K2NiF4-type Ca2SiO4 [I4/mmm] by PBEsol -> electron effective mass m* 0.61 m₀
ordered Sn0.25Ge0.25Si0.5O2 [Cmmm], (001) plane strained biaxially by +0.8% by optB88-vdW -> electron effective mass m* 0.28 m₀
ScGe2SbTe5 [P3m1], (0001) plane strained biaxially by -0.5% by rev-vdW-DF2 (remark: doubtful) -> electron effective mass m* 0.25 m₀
BaSrSnTiO6 [Pmm2] by TPSS -> electron effective mass m* 0.52 m₀